| compound | system | functional | remark | Bader charge of Ir (ground state) [e] | Bader charge of Ir (with the core hole, counting its charge) [e] |
|---|---|---|---|---|---|
| Ir(111), with a quarter layer of O in fcc hollows (2×2) | surface Ir atom (bonded to O and 9 Ir, and to C of the adsorbate; 1.1 Å below the adsorbate-free surface's top heavy atom; one of 2 alike) beside intact adsorbed CH2, coverage 0.98 per nm² | r²SCAN on r²SCAN+rVV10 geometries | partly dissociated, with a bond stretched by over 18%; at best metastable, as a reacted form is lower | 0.33 | 0.16 |